First-principles data

compound & functional & remark & forward barrier E$_{a}$,fwd, referenced to the adsorbed reactant [eV] \\
\hline
SiH$_{3}$SiH* → SiH$_{3}$* + SiH* over the Si-terminated (011) facet of RhSi (MnP-type structure, b < a < c) & optB88-vdW//rev-vdW-DF2 & the same calculation in rev-vdW-DF2 missed its lab check & 0.57 \\